{"compound": "TiPb2O6", "space_group": "P-31m, trigonal", "method": "r²SCAN", "mass density [g cm⁻³]": 8.347, "average nearest-neighbour interatomic distance [angstrom]": 2.034, "lattice parameter along the a axis [angstrom]": 5.398, "c [angstrom]": 4.401, "average of the 6 shortest interatomic distances from the Pb site [angstrom]": 2.182}
{"compound": "Zn2Hg2Se2STe", "space_group": "Pm", "method": "GGA-PBEsol", "B_0 [GPa]": 55}
{"compound": "BaMgS2", "space_group": "Cmcm", "method": "PBEsol+D3", "remark": "doubtful: it includes the strain energy of another functional's geometry", "ΔE_f [eV per atom]": -1.84}
{"compound": "Ba2LuO3Br", "space_group": "P4/nmm, tetragonal", "method": "DD-r2SCANH", "computed minimum direct band gap [eV]": 5.976}
{"compound": "PtRh3", "space_group": "P4/mmm, tetragonal", "method": "LDA", "DOS near E_F (about ±0.2 eV) [states/eV per atom]": 1.379, "mean Fermi velocity ⟨v_F⟩ [10⁵ m/s]": 4.050}
{"compound": "ordered Sn0.1Ge0.3Si0.6", "space_group": "I-4m2, tetragonal", "system": "-3% uniaxial strain along [110], other dimensions held", "method": "HSE", "computed energy gap [eV]": 0.58}
{"compound": "BaSrCaFeSe6", "space_group": "F-43m", "method": "GGA-PBEsol", "ΔE_f [eV per atom]": -1.04}
{"compound": "Ta5Pt", "space_group": "Cmmm", "method": "PET-MAD-S 1.6 (machine-learned potential)", "lowest zone-centre optic mode frequency (negative when imaginary) [cm^-1]": 74.69}